First-principles data

We ran r²SCAN+rVV10 on (0001)-oriented wurtzite AlN between short-circuited (110)-oriented IrAl electrodes (8 cation planes thick, CsCl-type IrAl strained to fit the film, abrupt single-domain model, polarized from bottom to top, with one N moved from the film's outermost layer into the electrode at the top interface, one per 83 Å², neutral cell) (remark: not checked against measurements; the electrode is strained by up to 5.8%) and found that its distance from the emptied site to the nearest N (after relaxation) is 2.90 Å, its distance from the emptied site to the nearest Ir (after relaxation) is 2.66 Å, its distance from the emptied site to the nearest Al (after relaxation) is 1.75 Å, its distance from the moved N to the nearest Ir (after relaxation) is 2.06 Å and its distance from the moved N to the nearest Al (after relaxation) is 1.86 Å.